DFT results

hydroxylated α-Al2O3(0001), with 15.3 bridging OH per nm², surface O atom (bonded to 2 Al, and to Al of the adsorbate; 0.1 Å below the adsorbate-free surface's top heavy atom; one of 2 alike) beside the adsorbed product of the step O-H* + O-AlMe2* → (O)2AlMe* + CH4 (earlier: AlMe3 monomer binds at O-H and loses Me as CH4), coverage 0.73 per nm² / HSE06 ΔSCF on r²SCAN+rVV10 geometries (remark: its lab check passed, but had no case like this; the product may have lower forms) / core-level O 1s binding energy (from the vacuum level of the adsorbate-free surface, calibrated to one measured line) 533.98 eV / core-level O 1s binding-energy shift (relative to the substrate's own line) -0.17 eV
am-HfO2 with a surface OH concentration of 6.7 per nm², surface O atom (bonded to Hf, and to Al of the adsorbate; 0.1 Å below the adsorbate-free surface's top heavy atom) beside the adsorbed product of the step O-H* + AlMe2(OiPr) → O-AlMe(OiPr)* + CH4, surface coverage 0.84 nm⁻² / PBEsol ΔSCF on r²SCAN+rVV10 geometries (remark: its lab check passed, but had no case like this; one small patch, and a learned potential made the glass; the product may have lower forms) / core-level O 1s binding energy (from the vacuum level of the adsorbate-free surface, calibrated to one measured line) 534.35 eV / core-level O 1s binding-energy shift (relative to the substrate's own line) -0.16 eV
bare hexagonal La2O3(0001), surface O atom (bonded to 4 La; 0.7 Å below the adsorbate-free surface's top heavy atom) beside intact adsorbed hexafluoroacetylacetone (enol), coverage 0.83 per nm² / r²SCAN ΔSCF on r²SCAN+rVV10 geometries (remark: its lab check passed, but had no case like this; a little less sure, as it converged slowly) / core-level O 1s binding energy (from the vacuum level of the adsorbate-free surface, calibrated to one measured line) 533.05 eV
clean Cu(111) surface, O atom (in ClO2W; bonded to W, and to Cu of the surface; one of 2 alike) of reacted WO2Cl2 (split into ClO2W (on Cu) and Cl (on Cu)), surface coverage 1.14 nm⁻² / RPBE ΔSCF on r²SCAN+rVV10 geometries (remark: its lab check passed, but had no case like this; other products may be lower) / core-level O 1s binding energy (from the Fermi level, calibrated to one measured line) 530.25 eV